Simulation summary

* tetragonal Fr$_2$KScBr$_2$Cl$_4$ (I4/mmm): AM05 average volume per atom 35.6 A^3/atom
* rhombohedral Ti$_3$Mo$_4$ (R$\bar{3}$m): r²SCAN electron-phonon resistivity at 300 K 43.3 micro-ohm cm
* InSbO3 (R3m), at 1.5 GPa: DFT-LDA average volume per atom 15.1 A^3/atom
* Ruddlesden–Popper Sr$_3$Ti$_2$O$_7$ (I4/mmm): HSE computed band-gap energy 3.47 eV [measured: band gap = 3.2 eV (layered perovskite)]
* In2Ga2N3Sb (R3m): GGA-PBEsol softest optical mode frequency at q = 0 (negative if unstable) 36.88 1/cm
* tetragonal ordered Si$_{0.125}$Ge$_{0.875}$ (P$\bar{4}$m2), external pressure of 2 GPa: PET-MAD-S 1.6 (machine-learned potential) softest optical mode frequency at q = 0 (negative if unstable) 67.31 1/cm
* orthorhombic Pd$_3$In (Pmmn): GGA-PBEsol softest optical mode frequency at q = 0 (negative if unstable) 71.16 1/cm
* hexagonal BaZnGe (P6$_3$/mmc), under biaxial strain of +2.4% in the (0001) plane, other dimensions fixed: r²SCAN N(E) within ~0.2 eV of E$_F$ 0.152 states/eV per atom, strain energy 10.72 meV/atom, mean in-plane stress σ$_∥$ (positive = tensile) 2.504 GPa
* orthorhombic NiAg$_5$ (Cmmm), (001) plane strained biaxially by +1.5%: MACE-MPA-0 (machine-learned potential) softest optical mode frequency at q = 0 (negative if unstable) 78.45 1/cm
* monoclinic ordered BaAuAgSn$_{1.5}$Ge$_{0.5}$ (C2): r²SCAN transverse acoustic velocity v$_T$ in polycrystalline form 1.829 km/s, θ$_D$ from elastic constants 205.8 K
* TlInRuH6 (P312): HSE (remark: without LO-TO splitting) highest optical phonon frequency at Γ 1874 1/cm
* rhombohedral Pd$_3$PtAs$_8$ (R$\bar{3}$): GGA-PBEsol N(E) within ~0.4 eV of E$_F$ 0.190 states/eV per atom, G$_{VRH}$ 67.28 GPa, Young's modulus (Voigt–Reuss–Hill average) 173.2 GPa, maximum phonon frequency at Γ (simulation cell) 267.9 1/cm, E$_{mix}$ (ref. PtAs$_2$ and PdAs$_2$, both Pa$\bar{3}$) 0.800 meV/atom, ν$_{VRH}$ 0.287